Computed values

| Crystal | Symmetry | Case | Method | Remark | Result |
|---|---|---|---|---|---|
| Tl₂Ag(CO₃)₂ | C2/m, no. 12 | - | r²SCAN shifted to the HSE06 gap | - | index of refraction at 589 nm 1.72 |
| MnFe₂SnN | P4/mmm, no. 123 | - | r²SCAN + SOC | - | m_orb(Mn) for M ∥ c 0.037 μ_B; m_orb(Fe) for M ∥ c 0.033 μ_B; m_orb(N) for M ∥ c 0.005 μ_B; local orbital moment on Mn for spin quantisation along the a axis 0.013 μ_B |
| ScNb₆Cl₁₈ | R3̄, no. 148 | - | r²SCAN+rVV10 | - | formation energy from the elements -1.77 eV atom⁻¹ |
| pre-perovskite lead titanate | - | chlorine substitutional on oxygen (Cl_{O}), site 8h at 0.26 0.55 0, in the growth that favours it most | r²SCAN with HSE06 band edges | - | midgap formation energy 0.74 eV |
| beta-La₂WO₆ | P2₁2₁2₁, no. 19 | hole transport | hybrid DFT (HSE06) | The holes are so heavy that they may hop rather than move in bands, which the calculation assumes | largest ratio of power factor to scattering time at 900 K 7.2 ×10¹⁰ W/(m K² s) |
| Pt₂Te | P6₃/mmc, no. 194 | - | DFT (r2SCAN) | - | EFG tensor eigenvalue V_zz for Pt -11.3 ×10²¹ V/m²; platinum electric field gradient (EFG) asymmetry parameter 0.00 |
| TiV₄Ru₅ | P4/mmm, no. 123 | - | r²SCAN + SOC | - | magneto-crystalline anisotropy energy density K_MCA -0.047 MJ/m³; magnetic anisotropy ΔE -0.010 meV per magnetic atom |
| LaHf₂Co₉ | R3̄m, no. 166 | - | r²SCAN + SOC | - | magneto-crystalline anisotropy energy density K_MCA 1.40 MJ/m³; magnetic anisotropy ΔE 0.16 meV per magnetic atom; anisotropy field 4.3 T; magnetic hardness parameter 1.63; theoretical maximum energy product 132 kJ/m³ |